Computed values

When Te_{S} (site 3 of 5) in orthorhombic Mg2Pb4S5Se (Pmm2, #25) (1/20 substitution) is calculated with rSCAN, the calculated width of the largest electronic gap close to E_F is 0.862 eV and the calculated E_gap (HOMO-LUMO) is 0.862 eV.
When neutral Co_{i} in trigonal PbCo2F6 (P-31m, #162) (supercell size: 27 atoms) is calculated with N12 (remark: doubtful), the calculated width of the largest electronic gap close to E_F is 0.405 eV.
When W_{As} in cubic Ag3AsO4 (P-43n, #218) (1/4 substitution) is calculated with DFT-r2SCAN, the D(E) averaged from about 0.4 eV below to about 0.4 eV above E_F is 0.052 states/eV per atom.
When the (101) face of tetragonal Ba2TmCu3O6 (P4/mmm, #123) (t_film = 3.6 Å) is calculated with DFT-PBEsol, the γ_surf is 0.88 J m-2.
We ran HISS on the (110) face of tetragonal Hf2NbGa (P4/mmm, #123) (t_film = 12.1 Å) (remark: doubtful: it includes the strain energy of another functional's geometry) and found that its γ_surf is 2.06 J m-2.
We ran DFT-PBEsol on Mn substituting for Cr in Sc2CrH6 (Fm-3m) (1 in 4) (remark: doubtful: the moment doesn't fit the electron count, so bands are partly filled on this k-mesh) and found that its calculated width of the largest electronic gap close to E_F is 0.536 eV and its calculated E_gap (HOMO-LUMO) is 0.000 eV.
When V substituting for Zr in 1T-ZrTe2 (P-3m1) (1 in 9) is calculated with r²SCAN+D3(BJ)+SOC, the D(E) averaged from about 0.4 eV below to about 0.4 eV above E_F is 0.317 states/eV per atom, the M_tot per cell is 2.116 Bohr magnetons, the largest single-site spin moment (m_max) is 2.123 Bohr magnetons and the maximum magnitude of the site-projected orbital moment is 0.086 Bohr magnetons.
When the (11-20) face of hexagonal CsRbLa2O4 (P-6m2, #187) (t_film = 3.7 Å) is calculated with SevenNet-l3i5 (machine-learned potential), the γ_surf is 0.34 J m-2.
When Hg_{Zn} in trigonal Sr3Cu2Zn2Sb4 (P-3m1, #164) (1/6 substitution) is calculated with DFT-HSE06, the calculated E_gap (HOMO-LUMO) is 0.000 eV.
When monoclinic Ta4TiVO12 (Cm, #8) is calculated with DFT-HSE06, the total magnetic moment per atom is 0.28 Bohr magnetons per atom.
We ran TASK on triclinic Mg4As3P5 (P1, #1) and found that its CBM effective mass is 0.84 m0.
When the (11-20) surface of MgLaPd4In2 (R-3m) (6.8 Å film) is calculated with DFT-r2SCAN, the mean nearest-neighbour (NN) spacing is 2.732 Å, the vertical distance between the film's topmost and bottommost nuclei is 4.685 Å and the min. internuclear distance is 2.647 Å.
We ran HISS on the (0001) face of rhombohedral MnFe2Ni2 (R-3m, #166) (t_film = 8.0 Å) (remark: doubtful: it includes the strain energy of another functional's geometry) and found that its γ_surf is 1.91 J m-2.
When the (100) face of tetragonal NbMo (P4/nmm, #129) (t_film = 6.8 Å) is calculated with DFT-r2SCAN, the γ_surf is 2.78 J m-2.
When tetragonal LaYRu2Si2 (P4mm, #99) is calculated with DFT-r2SCAN, the D(E) averaged from about 0.4 eV below to about 0.4 eV above E_F is 0.601 states/eV per atom.
When trigonal AuAg2In (P-3m1, #164) is calculated with DFT-PBEsol, the elastic constant C13 is 87.69 GPa, the elastic constant C33 is 163.6 GPa, the elastic constant C44 is 30.44 GPa, the Poisson's ratio (Hill) is 0.410, the longitudinal wave velocity of the polycrystalline aggregate is 3.288 km s⁻¹ and the shear sound speed (polycrystalline) is 1.285 km s⁻¹.